Within PBEsol, MgZr2Ti (space group P4/mmm) is found to have a frequency of the lowest Γ-point optical mode (negative values denote imaginary frequencies) of 110.8 cm-1.
TiHf4 (space group R-3m, no. 166) was studied in PBEsol, where its frequency of the lowest Γ-point optical mode (negative values denote imaginary frequencies) equals -73.25 cm-1.
Within PBEsol, Ti3NbAl2 (space group P-3m1, no. 164) is found to have a frequency of the lowest Γ-point optical mode (negative values denote imaginary frequencies) of 96.13 cm-1.
Within r2SCAN, As2Te2Se (space group Immm) is found to have a frequency of the lowest Γ-point optical mode (negative values denote imaginary frequencies) of -112.3 cm-1.
Al5N2P3 (space group R3m) was studied in HSE03, where its frequency of the lowest Γ-point optical mode (negative values denote imaginary frequencies) equals 77.71 cm-1.
Within r2SCAN, TlPS2TeSe (space group P1, no. 1) is found to have a frequency of the lowest Γ-point optical mode (negative values denote imaginary frequencies) of 45.86 cm-1.
Cd2OSe (space group I-42d, no. 122) was studied in r2SCAN, where its frequency of the lowest Γ-point optical mode (negative values denote imaginary frequencies) equals 46.70 cm-1.
SrAg2S2 (space group P-3m1, no. 164) was studied in LDA, where its frequency of the lowest Γ-point optical mode (negative values denote imaginary frequencies) equals 65.37 cm-1.